DFT results

crystal  space group  system  theory  remark  E_surf [J m-2]
Ba3GeO  Pnma  (001) surface, 3.7 Å film  r²SCAN+D3(BJ)  -  0.6
Sr₄PbSe₅  I4/m  (1 0 0) surface plane, film 9.8 angstroms in thickness  BEEF-vdW  doubtful: it includes the strain energy of another functional's geometry  0.5
Ca2Nb2O7  C2/m  (110) surface, 5.5 Å film  MACE-MPA-0 (machine-learned potential)  -  0.6
Ba₂Mg₆In  C2/m  (1 0 0) surface plane, film 15.9 angstroms in thickness  HSE06 hybrid DFT  doubtful: it includes the strain energy of another functional's geometry  0.5
B₄P₂AsSb  Cm  (0 1 0) surface plane, film 6.7 angstroms in thickness  PET-MAD-S 1.6 (machine-learned potential)  -  1.6
Ti₂Pt₂GaSb  I4̄2d  (1 1 0) surface plane, film 4.3 angstroms in thickness  WC  doubtful: it includes the strain energy of another functional's geometry  1.8
ordered In₀.₆Ga₀.₄As  C2  (1 0 0) surface plane, film 4.7 angstroms in thickness  DFT (PBEsol)  -  0.9
ScHfAg  Pnma  (0 0 1) surface plane, film 18.1 angstroms in thickness  DFT-LDA  doubtful: it includes the strain energy of another functional's geometry  2.5
ScTiIr  P-62m  (10-10) surface, 9.4 Å film  r2SCAN meta-GGA  -  2.1
Ag₃Cu₂  P4/nmm  (1 0 1) surface plane, film 5.6 angstroms in thickness  DFT (PBEsol)  -  1.3
Nb₂Mn₃Al  P6₃/mmc  (101̄0) surface plane, film 4.2 angstroms in thickness  r2SCAN meta-GGA  doubtful: it includes the strain energy of another functional's geometry  2.7
ordered Hg₀.₂₅Zn₀.₇₅S₀.₂₅Te₀.₇₅  P3m1  (112̄0) surface plane, film 8.5 angstroms in thickness  SevenNet-0 (machine-learned potential)  -  0.1